DFT-LDA run on PbGe2ZrTe5 in P3m1, #156 (remark: doubtful: it includes the strain energy of another functional's geometry) finished: ΔHf = -0.34 eV atom⁻¹
DFT (PBE) run on intermetallic Co3Fe in C2/m, #12 finished: ΔHf = 0.02 eV atom⁻¹
DFT (r2SCAN) run on strontium bismuth tantalum oxide Sr2BiTaO6 in P4/mmm, #123 finished: electronic density of states near the Fermi level (within about 0.2 eV) = 0.096 states/eV per atom
DFT (PBE) run on SrPbHfTiO6 in I-4 (remark: doubtful) finished: direction-averaged hole mass mh (harmonic mean) = 1.187 m0